With DFT (PBEsol), we obtain for a Ni2AlP(010) slab (No. 14) (t_film = 13.6 Å) a specific surface energy of 1.7 J m-2.
Calculations on Pb2SnSTe2 (P3m1) with r2SCAN+rVV10+SOC yield an E_f of -0.4 eV per atom.
Calculations on a TiHfNbC3(110) slab (No. 107) (t_film = 8.9 Å) with DFT (r2SCAN) yield a workfunction of 3.8 eV.
With DFT (r2SCAN), we obtain for a neutral Si vacancy (site 4 of 5) in GeSi11 (P31m) (36-atom cell, Ge-rich) a formation enthalpy of 3.9 eV.
Calculations on CdZn4S3Te2 (No. 44) with DFT-LDA yield a calculated Eg of 0.6 eV.
Calculations on a Hf6SnC(11-20) slab (No. 148) (t_film = 8.5 Å) with DFT (PBEsol) yield a D(E) averaged from about 0.2 eV below to about 0.2 eV above EF of 0.946 states/eV per atom.
Calculations on a (100) thin film of TlHF2 (approximately 9 Å thick, indexed in the unit cell of the ordered structure) with sX-LDA yield a calculated direct band gap of 4.332 eV.
Calculations on a neutral Ti vacancy defect (VTi) in Ti6PdAu (No. 200) (32-atom supercell) with DFT (r2SCAN) yield a D(E) averaged from about 0.4 eV below to about 0.4 eV above EF of 1.176 states/eV per atom.
With DFT (r2SCAN), we obtain for PdCu4Sb (No. 216) an a of 6.917 Å.
Calculations on the (11-20) surface of Ca4Ag2InGa (R-3m) (13.0 Å film) with hybrid DFT (HSE06) yield a calculated Eg of 0.0 eV.
Calculations on Ru substituting for Al in delafossite AgAlO2 (R-3m) (1 in 7) with DFT (PBEsol) yield a substitution energy E_sub of 6.2 eV.
With hybrid DFT (HSE06), we obtain for P substituting for Sb (next to 2 Al and 2 Ga) in Ga5AlAs4Sb2 (Pmm2) (12.5% P) an a of 4.108 Å, a lattice constant b of 4.113 Å, a c of 17.41 Å, an average nearest-neighbor distance at the 4-coordinate dopant site of 2.403 Å and a volume change per atom of -1.526 %.
With SOGGA11, we obtain for a neutral Sn-on-Zr antisite (SnZr) (8-fold site) in Zr5Sn3C (No. 193) (36-atom supercell) (remark: doubtful: the average over energy may be far from the value at the Fermi level itself, and can even change the other way) a D(E) averaged from about 0.4 eV below to about 0.4 eV above EF of 0.509 states/eV per atom.
Calculations on the (11-20) surface of Au2AgInSb (P3m1) (6.4 Å film) with r2SCAN+SOC yield a workfunction of 4.6 eV.
Calculations on Pt3Al4 (No. 12) with DFT (r2SCAN) yield a volumetric mass density of 10.63 g/cc, a mean distance to the closest neighbouring atom of 2.526 Å and a Pt–neighbour distance averaged over the 11 closest atoms of 2.721 Å.
Calculations on Li incorporated on the Sn sublattice (LiSn) in SnB2O3F2 (No. 157) (1/8 substitution) with DFT (PBEsol) (remark: doubtful: it includes the strain energy of another functional's geometry) yield a substitution energy E_sub of 0.0 eV.
Calculations on CaMgSi2P4 (No. 82) with optB88-vdW yield a hole effective mass (harmonic mean over directions) of 0.453 m₀.
With DFT (PBEsol), we obtain for a sheet of Na2HfI6 an ionization energy of 6.5 eV.
With rSCAN, we obtain for TaVFe2P2 (No. 31) (remark: doubtful: it includes the strain energy of another functional's geometry) an alloy formation enthalpy from the Pnma parent compounds VFeP and TaFeP of 6.425 meV per atom.
Calculations on a neutral S vacancy defect (VS) (next to 4 Cd) in Cd2ZnS2Se (No. 8) (supercell size: 24 atoms, reference: pure elements) with r2SCAN+rVV10 (remark: doubtful: it includes the strain energy of another functional's geometry) yield a formation enthalpy of 2.9 eV.
Calculations on a neutral Pd-on-Bi antisite (PdBi) in Bi2Pd (No. 225) (24-atom supercell) with MS-B86bl yield a D(E) averaged from about 0.4 eV below to about 0.4 eV above EF of 0.475 states/eV per atom.
Calculations on OsGa2 (Fddd) with DFT (PBEsol) yield a calculated Eg of 0.7 eV.
With DFT (r2SCAN), we obtain for Ag4TeSe5 (I4/m) a reflectance R at λ = 589 nm of 53.08 %, a real part of the complex refractive index at 589 nm of 2.949, a k (589 nm) of 3.090, a real part of the complex refractive index at 193 nm of 1.111 and a k (193 nm) of 1.588.
Calculations on a Zr3RhNi2Ga3(10-10) slab (No. 189) (t_film = 17.9 Å) with hybrid DFT (HSE06) (remark: doubtful: the k-mesh, or the interpolation on it, may be too coarse) yield a workfunction of 4.0 eV.
With DFT (PBEsol), we obtain for Te substituting for I in Ag3SI (R3) (1 in 9) a total spin moment per cell of 0.967 μB and a highest spin magnetic moment among all atomic sites of 0.161 μB.
Calculations on BaScAuTe3 (No. 11) with rev-vdW-DF2 (remark: doubtful: it includes the strain energy of another functional's geometry) yield an E_f of -1.1 eV per atom.
Calculations on a Sc2Ti2Sn2O(100) slab (No. 139) (t_film = 10.3 Å) with HISS yield a calculated Eg of 0.0 eV.
Calculations on MgHfTiAg (No. 35) with HISS+SOC yield a calculated Eg of 0.0 eV.
With DFT (PBEsol), we obtain for S substituting for C in Fe2CoGaC (P2/m) (1 in 6) a D(E) averaged from about 0.4 eV below to about 0.4 eV above EF of 0.950 states/eV per atom, a spin polarization P close to the Fermi level of -30.00 %, a total spin moment per cell of 12.73 μB and a highest spin magnetic moment among all atomic sites of 1.419 μB.
Calculations on Rb2PoCl6 (No. 87) with DFT (PBEsol) yield a V/N of 31 A^3/atom.
Calculations on Ta6CoC3S6 (No. 12) with PBEsol+DMFT yield a highest long-lived on-site d-electron moment in the paramagnetic (PM) phase of 1.616 μB and a highest instantaneous on-site magnetic moment of the d electrons of 1.835 μB.
With DFT (PBEsol), we obtain for MgSnIn4Se8 (R3m) a D(E) averaged from about 0.4 eV below to about 0.4 eV above EF of 0.231 states/eV per atom.